| Compound | Space group | Case | Theory | Remark | Ionisation energy [eV] |
|---|---|---|---|---|---|
| In2SeS | Pm | sheet, 1 layer | rev-vdW-DF2 | - | 6.35 |
| hexagonal GeO2(0001) slab | - | 9.5 Å thick layer | RPBE | - | 8.04 |
| α-NaS(10-10) slab | #189 | 17.7 Å thick layer | DFT-PBE | - | 3.77 |
| WMoTe4 | - | neutral Mo-on-W antisite in a sheet, under +0.8% of biaxial strain in its plane, 36-atom cell | DFT-PBE | - | 4.82 |
| monoclinic InSe | - | sheet, thickness of 4 layers | DFT (LDA) | - | 5.61 |
| InN(110) slab | #216 | 16.1 Å thick layer | DFT-PBE | - | 5.13 |
| Si5C(100) slab | #119 | slab thickness 3.6 Å, H-passivated | DFT-r2SCAN | - | 4.46 |
| HfTiO4(100) slab | #51 | 3.9 Å thick layer | DFT-r2SCAN | - | 7.40 |
| InGaSSe | - | Pb dopant on an In site (Pb_In) in a sheet, 1 in every 9 substituted | DFT-HSE06 | doubtful: the step to a band edge, which was taken from another method's bands, may not hold here | 4.68 |
| Ge2BiSb3Te8 | #8 | sheet, thickness of 2 layers | r2SCAN+rVV10 | doubtful | 4.21 |
| BiSbSe3 | #160 | sheet, 1-layer-thick film | DFT-HSE06 | doubtful | 6.09 |
| ScInN2 | P3m1 | (11-20) surface, 7.1 Å film | DFT-PBE | - | 4.57 |
| AuInTe2(11-20) slab | #160 | 4.6 Å thick layer | DFT-PBE | - | 5.35 |
| InCu3O2(0001) slab | #166 | 13.1 Å thick layer | DFT-PBEsol | - | 4.45 |
| InGaP2(11-20) slab | #156 | 4.0 Å thick layer | DFT-r2SCAN | - | 5.90 |
| BiSbSeTe2 | #160 | sheet, 1-layer-thick film | HSE06@PBE | doubtful | 5.33 |